Simulation summary

- Ag₃Cu₂PdSn₂ (R3m): WC density of electronic states g(E) within roughly 0.2 eV on either side of the Fermi level 0.295 states/eV per atom